Computed values

Crystal & Symmetry & System & Method & Remark & Result \\
\hline
MeOH adsorbed on β-Si3N4(10-10) with 4.5 NH2 and 4.5 NH per nm² & - & coverage 0.76 per nm², intact & RPBE-D3//r2SCAN+rVV10 & not checked against measurements & ΔE_ads (negative means binding) -0.64 eV \\
a-In–Ga–Zn–O with cation ratio In:Ga:Zn = 2:1:3 & - & O atom (bonded to 4 Zn; 3.06 Å from the defect) at an O vacancy (charge 0; the missing O was bonded to 2 In and 2 Zn; nearest metals Zn at 1.4 Å, In at 1.8 Å, Zn at 1.9 Å, In at 2.5 Å and In at 3.5 Å) & r2SCAN meta-GGA & not checked against measurements; a learned potential made the glass; with the core hole its sign may differ & O 1s binding energy shift in the initial-state approximation, relative to the O mean in the pristine film 0.05 eV; defect-induced initial-state shift in the O 1s binding energy of the same atom -0.01 eV \\
Si & - & Bi-Si pair (Bi_{Si}–Si_{i}), charge 0, spin 1/2, about Cs symmetry, nucleus: Si with 4 Si at 2.33 to 2.37 Å, 5.27 Å from the atom with the most spin, mean of 2 alike & HSE06 hybrid DFT & the isotropic part lacks core polarization & smallest-magnitude principal value of the ²⁹Si hyperfine tensor -20.8 MHz; ²⁹Si A-tensor principal component of second-largest magnitude -21.0 MHz; silicon-29 hyperfine interaction along the principal axis of strongest coupling -25.5 MHz \\
surface-hydroxylated m-ZrO2(-111) (4.5 OH_br/nm²) & - & C atom (bonded to H, C and N; 1.6 Å above the adsorbate-free surface's top heavy atom) of intact adsorbed imidazole, coverage 0.75 per nm² & PBEsol ΔSCF on r2SCAN+rVV10 geometries & its lab check passed, but had no case like this & C 1s core-level binding energy (CLBE, from the surface's pre-adsorption vacuum level, aligned to one measured peak) 290.62 eV \\
a-Ga-Zn-O (Ga:Zn = 1:1) containing an O_i defect & - & charge 0, as a peroxide ion, with O bonded to Ga at 1.92 Å, Ga at 1.93 Å, and O bonded to Zn at 2.04 Å, Zn at 2.13 Å & r2SCAN meta-GGA & a learned potential made the glass & O–O bond length 1.499 Å; harmonic wavenumber of the highest localised defect vibration (host immobilised) 877 cm-1; ⟨q_Bader⟩ of those O atoms -0.72 e \\
gaseous HfCp(NH2)3 & - & name: triamido(cyclopentadienyl)hafnium & binary-encounter-Bethe (BEB) theory on G0W0 levels//ωB97X-D3(BJ) & not checked against measurements & total electron-impact ionization cross section at 70 eV 26.1 Å²; total electron-impact ionization cross section at 100 eV 25.3 Å²; total electron-impact ionization cross section at 200 eV 20.0 Å²; total electron-impact ionization cross section at 500 eV 11.7 Å²; total electron-impact ionization cross section at 1000 eV 7.07 Å² \\
clean InP(110) surface & - & reaction As(CH3)3(g) → As(CH3)2* + CH3* (dissociative adsorption; As(CH3)2 goes to the P atom and CH3 to the In atom) at two bonded surface atoms (bare In and bare P), 1.47 nm² cell & RPBE//r2SCAN+rVV10 & not checked against measurements & pre-reaction adsorption energy (negative = energetically favorable) -0.26 eV; product energy relative to the isolated reactants -0.01 eV \\
cleavage of the SiF2-Si back bond (the Si-Si bond) by water with NH3 as helper on an edge of a ten-atom Si cluster capped with H, representing a Si(100) face, in aqueous solution & - & 3 further explicit waters, etchant at 1 mol/L, associative path & ωB97M-V/SMD//B3LYP-D4 & this method missed its lab check & E_elec(RC) rel. to isolated reactants -38.8 kJ/mol; Eel(TS1, Si-O formation) − Eel(separated reactants) -40.3 kJ/mol; ΔE_elec of the first intermediate (adduct) vs. separated reactants -50.5 kJ/mol; second-step (H transfer) transition-state electronic energy relative to the reactants at infinite separation -45.5 kJ/mol; ΔE_elec of INT2 (adduct) vs. separated reactants -100.0 kJ/mol; electronic energy of the third transition state relative to the separated reactants (Si-Si breaks) -65.0 kJ/mol \\
Ge & - & S-vacancy pair (S_{Ge}–V_{Ge}), at the measured lattice, charge -2, C3v symmetry & r2SCAN meta-GGA & - & mean bond length d_S–Ge from the defect S to its 3 nearest Ge atoms (64-atom host supercell, 1×1×1 k-mesh) 2.425 Å; total magnetic moment (spin contribution) 0 Bohr magnetons \\
CH3CCH2 on Al/Cu-terminated η2-CuAl(001) (axis setting b < c < a) & - & - & rev-vdW-DF2 & - & minimum bond length from adsorbed-species carbon to surface aluminum 2.05 Å; largest C-H bond length inside the adsorbate 1.11 Å; length of the longest C-C bond within the adsorbed species 1.50 Å \\
wz-ZnO:Na,Sc with 8.33% Na and 8.33% Sc as percentages of all cation sites & - & stress-free, one quasi-random Zn40Na4Sc4O48 cell & DFT-LDA & not checked against measurements & static dielectric constant in the c-plane, strain-clamped 9.00; clamped static relative permittivity along the c axis 10.56 \\
MgO & Fm-3m & N on O's site next to interstitial H, charge +1, spin 1/2, about Cs symmetry, nucleus: N with 1 H at 1.02 Å and 6 Mg at 2.17 to 2.30 Å, part of the defect and with the most spin & PBEsol on HSE06 geometries & - & isotropic hyperfine parameter A_iso of ¹⁴N 11.0 MHz; dipolar hyperfine coupling T of ¹⁴N (A∥ = A_iso + 2T) 25.1 MHz; e²Qq/h (¹⁴N) -4.24 MHz; net unpaired spin inside the atomic Voronoi polyhedron 0.490 electrons \\
a 6-atom Re cluster on bare TiC(100) & - & unreacted with the surface & RPBE & the same calculation in r2SCAN+rVV10 missed its lab check & E_upright/heaped − E_flat 1.28 eV \\
surface reaction SiH2Cl2* → SiH2Cl* + Cl* over IrSi(011), Si-terminated, axes b < a < c, with a preadsorbed F density of 5.1 per nm² & - & 1.57 nm² cell & optB88-vdW//rev-vdW-DF2 & the same calculation in rev-vdW-DF2 missed its lab check on clean surfaces' barriers; it may split as it lands; only an estimate, as no saddle converged & ETS − EIS, with the adsorbed reactant as initial state 0.82 eV \\
ZnEt2 adsorbed on bare tetragonal W2N(001), of the β-Mo2N type & - & coverage 0.68 per nm², intact & rev-vdW-DF2 & the surface is metastable, as it has a lower form; at best metastable, as a reacted form is lower in r2SCAN+rVV10 & min. d(Zn–W), adsorbate Zn to surface W 2.67 Å \\
ZnO(0001) (wurtzite, hydroxylated, 5.6 bridging OH/nm²) & - & Zn atom (in HOZn; bonded to O, and to 2 O of the surface) of the adsorbed product of the step O-ZnMe* + H2O → O-Zn(OH)* + CH4 (earlier: ZnMe2 binds at O-H and loses Me as CH4), coverage 0.92 per nm² & PBEsol ΔSCF on r2SCAN+rVV10 geometries & its lab check passed, but had no case like this; the slab has an unscreened polarization field; the slab's own field lowers the top's lines by roughly 0.2 eV against the substrate's; the product may have lower forms & Zn 2p3/2 chemical shift referenced to the substrate's own Zn 2p3/2 line 0.96 eV \\
a-In-Zn-O (cation ratio In:Zn = 1:2) & - & Zn atom (neighbours O at 1.92, 1.98 and 1.99 Å; H at 1.63 Å; nearest metal Zn at 2.71 Å; 1.63 Å from the defect) at an O vacancy holding one H (charge 0; as H on metal; the missing O was bonded to 1 In and 3 Zn; nearest metals Zn at 2.0 Å, Zn at 2.3 Å, Zn at 2.3 Å, In at 2.4 Å and Zn at 2.7 Å) & HSE06 on r2SCAN geometries & not checked against measurements; a learned potential made the glass; it may ionize in a larger cell; the isotropic part lacks core polarization; this form is never the stable one in HSE06 & isotropic part of the ⁶⁷Zn hyperfine interaction 13.8 MHz; smallest-magnitude principal component of the zinc-67 hyperfine interaction 12.6 MHz; ⁶⁷Zn hyperfine tensor eigenvalue of second-largest magnitude 12.8 MHz; largest-magnitude principal value of the ⁶⁷Zn hyperfine tensor 16.0 MHz \\
bare W(110) & - & Cl atom (bonded to 3 W of the surface; one of 2 alike) of reacted WCl6 (split into Cl4W (on W) and 2 × Cl (on W)), coverage 0.88 per nm² & r2SCAN+rVV10 & other products may be lower & shortest Cl–W_surf bond distance 2.49 Å; longest Cl–W(surf) bond length 2.59 Å; height above the topmost non-hydrogen atom of the adsorbate-free surface 1.9 Å \\
gaseous Ni(CO)2(SMe2) & - & name: dicarbonyl(dimethyl sulfide)nickel & binary-encounter-Bethe (BEB) theory on G0W0 levels//ωB97X-D3(BJ) & not checked against measurements & maximum total electron ionization cross section σ_max 20.6 Å²; electron energy at the ionization cross section maximum 88 eV \\
bare monoclinic HfO2(001) & - & C atom (in C4H10Al; bonded to 2 H, C and Al, and to Hf of the surface) of reacted AlEt3 (split into C4H10Al (on Hf and O) and C2H5 (on Hf)), coverage 0.95 per nm² & PBEsol ΔSCF on r2SCAN+rVV10 geometries & its lab check passed, but had no case like this; the surface is metastable, as it has a lower form; other products may be lower & C 1s core-level binding energy (CLBE, from the surface's pre-adsorption vacuum level, aligned to one measured peak) 289.01 eV \\
amorphous In-Ga oxide (In:Ga = 1:2) & - & Ga atom (bonded to 4 O; 3.59 Å from the defect) at an O vacancy holding two H (charge +2; as one H on metal and a hydroxyl; the missing O was bonded to 1 In and 2 Ga; nearest metals Ga at 1.9 Å, In at 2.2 Å, Ga at 2.5 Å, Ga at 2.8 Å and Ga at 3.6 Å) & r2SCAN meta-GGA & such values missed their lab check; a learned potential made the glass; the sign means little, as η is near 1 & ⁷¹Ga quadrupole coupling constant (C_Q) -15.6 MHz; electric field gradient asymmetry parameter 0.94 \\
a-In-Zn-O (cation ratio In:Zn = 1:5) & - & Zn atom (bonded to 4 O; to 5 O without the defect; 2.50 Å from the defect) at an O vacancy (charge 0; the missing O was bonded to 4 Zn; nearest metals Zn at 1.6 Å, Zn at 1.7 Å, Zn at 1.8 Å, Zn at 2.5 Å and In at 3.0 Å) & r2SCAN meta-GGA & such values missed their lab check; a learned potential made the glass; it may ionize in a larger cell & electric quadrupole interaction constant C_Q(⁶⁷Zn) -19.3 MHz; electric field gradient asymmetry parameter 0.79 \\
surface-fluorinated α-Al2O3(0001), 10.2 F nm⁻² & - & reaction AlBr2* + F* + SiBr4(g) → AlBr3* + SiFBr3(g) at a top Al atom (originally bonded to 3 F and 3 O), in a rebuilt form of the surface, 1.37 nm² cell & ωB97M-V//r2SCAN+rVV10 & not checked against measurements; a state may be metastable; the surface has many rebuilt forms, and lower ones may exist & ΔE_rxn for the ligand-uptake step 0.09 eV \\
interstitial Y in amorphous Zr2Al2O7 & - & charge +3, mean over cells & PBEsol on r2SCAN geometries & not checked against measurements; a learned potential made the glass; a lower path may be missing & Em for migration 10 Å away from the lowest-energy site 4.10 eV \\
Si3H8 adsorbed on Si-terminated MnP-type RhSi(011) (axes b < a < c) precovered with 4.4 PF3 per nm² & - & 1.58 nm² cell & rev-vdW-DF2 & it may split as it lands & largest Si-H bond length inside the adsorbate 1.50 Å; adsorbate Si–Si bond length 2.35 Å \\
amorphous SiO2 surface with an OH density of 4.1 nm⁻² & - & reaction O-H* + O-Fe(iPr-amd)* → (O)2Fe* + HiPr-amd (later ligand exchange; following O-H* + Fe(iPr-amd)2 → O-Fe(iPr-amd)* + HiPr-amd; the grafted Fe is bonded to one O of the surface; iPr-amd = N,N'-diisopropylacetamidinato), 1.45 nm² cell & r2SCAN+rVV10 & not checked against measurements; one patch of a glass that a learned potential made & reaction energy to separated products at the most favourable site found 1.22 eV \\
wz-AlN:Ca,Ti with 16.7% Ca and 16.7% Ti as percentages of all cation sites & - & (0001) film at -2% biaxial strain, one quasi-random Al32Ca8Ti8N48 cell & r2SCAN+rVV10 & - & mean atomic charge of Ca from Bader analysis 1.43 e \\
amorphous Si28B6P4O75 (BPSG, 3 B : 2 P : 14 Si) & - & reaction P-O + H2S → P-SH + H-O of one molecule with one P-O bond, at one 1.57 Å bond picked for a low transition state and for a low product, with the attacked P bonded to 4 O, and the leaving O to 1 P and 1 Si at an angle of 151° to the bond, in the product & r2SCAN+rVV10 & the glass is a bond-switching model & Bader charge on P at the site of attack 3.34 e; partial charge (Bader) on the leaving O -1.51 e; partial charge (Bader) on the molecule's S -0.36 e; QTAIM charge of the transferred H atom 0.69 e \\
amorphous In-Ga-Zn oxide (In:Ga:Zn = 2:1:1) & - & In atom (bonded to 5 O; to 6 O without the defect; 3.56 Å from the defect) at an O vacancy holding two H (charge 0; as two H on metals; the missing O was bonded to 3 In; nearest metals In at 1.9 Å, In at 2.1 Å, In at 2.3 Å, In at 3.1 Å and Ga at 3.4 Å) & r2SCAN meta-GGA & such values missed their lab check, which had only other elements; a learned potential made the glass; the sign means little, as η is near 1 & C_Q (e²qQ/h) of ¹¹⁵In 145 MHz; electric field gradient asymmetry parameter 0.91 \\
4H-SiC & P63mc & Cl on C's site next to interstitial F, 4H polytype, charge -1, spin 1/2, on the hexagonal site of C, about C1 symmetry, nucleus: C with 4 Si at 1.88 to 1.90 Å, 4.4 Å from the atom with the most spin & PBEsol on HSE06 geometries & - & ¹³C Fermi contact term a 14.8 MHz; axial component b of the carbon-13 hyperfine tensor (A∥ = a + 2b) 1.43 MHz; net unpaired spin inside the atomic Voronoi polyhedron 0.014 electrons \\
reaction cyclo[C(CHCH2)CHCHCHCH]* → cyclo[C(CCH2)CHCHCHCH]* + H* on Ni-terminated δ-Ni2Si(100) (axes b < a < c) precovered with 15.3 Si per nm² & - & 1.05 nm² cell & r2SCAN+rVV10//rev-vdW-DF2 & the same calculation in rev-vdW-DF2 missed its lab check on clean surfaces' barriers; the surface itself rearranges; the barrier may be too high, as the path starts above the reactants' lowest state & ETS − E(separately adsorbed products) 1.54 eV \\
GaF3(01-12) at its fivefold site & - & ligand transfer F* + SiCl4 → Cl* + SiFCl3, which hands Cl to a top Ga atom (originally bonded to 5 F), 2.01 nm² cell & rev-vdW-DF2//r2SCAN+rVV10 & not checked against measurements & relative energy of the most stable bound configuration found, referenced to the separated reactants -1.46 eV; reaction energy from the strongest-bound state located to the separated products 0.74 eV \\